Computed values

| Formula | Symmetry | System | Functional | Result |
|---|---|---|---|---|
| calcium yttrium nitride Ca3Y3N5 | P-1 | - | r²SCAN | electrons per atom (filled shells, Y 4d) 1.6; band centre from the valence band top (filled shells, Y 4d) -1.53 eV; electrons per atom (filled shells, N 2p) 4.4; band centre from the valence band top (filled shells, N 2p) -1.14 eV |
| Rb2CdU2Te6 | C2/m | - | r2SCAN+rVV10 | distance to the next valence band of its spin 0.00 eV |
| RhCu3Al6 intermetallic | P3m1 | - | r²SCAN | colour CIELAB (L*) 77; colour CIELAB (a*) 0.00; colour CIELAB (b*) -3; colour CIELAB (C*) 3 |
| Sc4SbTe2Se | P2/m | Sb-121 Mossbauer data | r²SCAN | isomer shift against InSb (Sb) 1.63 mm/s; quadrupole coupling (Sb) -0.13 mm/s; field gradient Vzz (Sb) 0.30 ×10²¹ V/m²; field gradient's asymmetry (Sb) 0.29 |
| Zn2(TeO3)Br2 | Pccn | - | r2SCAN+rVV10 | theoretical least direct gap with spin-orbit coupling 3.66 eV |
| USc2C3 | Immm | - | r²SCAN | theoretical band gap 0.00 eV |
| thallium calcium iodide TlCaI3 | Cmcm | - | r2SCAN+rVV10 | mean Bader basin volume (Tl) 32.4 Å³; mean Bader basin volume (Ca) 14.5 Å³; mean Bader basin volume (I) 49.2 Å³ |
| ytterbium iridium silicide YbIr2Si2 | I4/mmm | - | r²SCAN | sizes of spin moments (with spin-orbit coupling, Yb) 0.16 μB; net spin moment (with spin-orbit coupling) 0.17 μB per formula unit |
| Sn2SiS4 | P21/c | - | r2SCAN+rVV10 | distance to the next valence band 0.01 eV |
| C2H7MnO8P | P2_1/c | - | r2SCAN+U+rVV10 | nearest neighbours (H–O) 0.98 Å; nearest neighbours (H–C) 1.10 Å; nearest neighbours (C–O) 1.25 Å; nearest neighbours (P–O) 1.50 Å; nearest neighbours (Mn–O) 2.07 Å |
| Y3AgZn3 intermetallic | C2/m | - | r²SCAN | mean Bader basin volume (Y) 18.6 Å³; mean Bader basin volume (Ag) 25.0 Å³; mean Bader basin volume (Zn) 25.7 Å³ |
| Pd7Sn3 intermetallic | C2/m | - | r²SCAN | reflectance (450 nm) 51 %; reflectance (550 nm) 58 %; reflectance (633 nm) 61 %; reflectance (650 nm) 62 % |